Calculated properties

ωB97M-V/SMD//B3LYP-D4 run on the aqueous cleavage of the Si-As bond of SiF3-AsH2 (a cluster model of arsenic-doped silicon) by F⁻, 3 further explicit waters, etchant at 1 mol/L, associative path (remark: this method missed its lab check) finished: ΔG(INT1, adduct) at 25 °C relative to separated reactants = -19.3 kJ mol⁻¹, G(TS2) − ΣG(isolated reactants) for the Si–O bond-forming step at 25 °C = 1.0 kJ mol⁻¹, ΔG of the second intermediate vs. separated reactants (adduct, 25 °C) = -7.3 kJ mol⁻¹, free energy of TS3 with respect to the isolated reactants at 25 °C for Si–As bond cleavage with 2 hydrogen transfers = 28.6 kJ mol⁻¹, relative Gibbs energy of the post-reaction complex (25 °C, separated reactants as zero) = -101.9 kJ mol⁻¹
LC-ωPBE-D3(BJ)/SMD//B3LYP-D4 run on HF₂⁻-induced splitting of Ga(OH)₂(H₂O)-NHGa(OH)₂(H₂O) (GaN model cluster) at its Ga–N bond under aqueous conditions, 3 additional explicit H₂O, etchant at 1 mol L⁻¹, path starting with binding of the new group at the metal center (remark: this method missed its lab check; includes the metal's uptake of water; the metal may hold too few waters; forms with a further bridge, which can be much lower, were left out) finished: ΔG for forming the first intermediate, with the bond unbroken and a new non-water ligand on the metal, from the separate reactants at 25 °C = -19.7 kJ mol⁻¹, Gibbs free energy of TS2 (Ga–F bond formation and 2 H transfers) relative to the separated reactants at 25 °C = -5.5 kJ mol⁻¹, G(TS3, Ga-N breaking) − ΣG(isolated reactants) at 25 °C = 27.9 kJ mol⁻¹
r²SCAN-D4/SMD//B3LYP-D4 run on aqueous-phase scission of the silicon–oxygen bond in SiF₃-OSi(OSiH₃)₃ (a molecular model for SiO₂) by H₃PO₄, with 3 extra explicit water molecules and 1 M etchant, via an associative route (remark: this method missed its lab check) finished: ΔG(INT1, adduct) at 25 °C relative to separated reactants = -0.2 kJ mol⁻¹
ωB97M-V/SMD//B3LYP-D4 run on aqueous oxidation of the Si-Si bond of Si(AsH2)(SiH3)(OH)-SiH3 (a cluster model of silicon with arsenic) by H2O2, microsolvated by 3 additional H2O, c(etchant) = 1 mol/L, oxidation in multiple steps (remark: this method missed its lab check) finished: ΔG(INT1, adduct) at 25 °C relative to separated reactants = 81.7 kJ mol⁻¹, ΔG of the second intermediate vs. separated reactants (adduct, 25 °C) = 74.5 kJ mol⁻¹, Gibbs energy of the third transition state relative to the separated reactants (Si-O forms, Si-Si breaks, O-O breaks and 3 H transfers, 25 °C) = 93.0 kJ/mol
ωB97M-V/SMD//B3LYP-D4 run on aqueous-phase peracetic acid oxidation of the Ge-Si bond in a Ge(OH)₂F-SiH₃ cluster representing SiGe, microsolvated by 3 additional H2O, c(etchant) = 1 mol/L, oxidation in multiple steps (remark: this method missed its lab check) finished: ΔG(INT1, adduct) at 25 °C relative to separated reactants = 40.5 kJ mol⁻¹, Gibbs energy of the second transition state relative to the separated reactants (Si-O forms and Ge-O breaks, 25 °C) = 66.8 kJ/mol, free energy of the second intermediate with respect to the isolated reactants, bond unbroken, 25 °C = 59.0 kJ mol⁻¹, Gibbs energy of the third transition state relative to the separated reactants (Ge-O forms, Ge-Si breaks, O-O breaks and H transfer, 25 °C) = 62.3 kJ/mol
PBE0-D3(BJ)/SMD//B3LYP-D4 run on wet-etch step in which water, with the help of H₃PO₄(aq), cleaves the B-O bond of BF₂-OSi(OH)₃ (model cluster for borosilicate glass), with 3 extra explicit water molecules and 1 M etchant, via an associative route (remark: this method missed its lab check) finished: ΔG(INT1, adduct) at 25 °C relative to separated reactants = -34.8 kJ mol⁻¹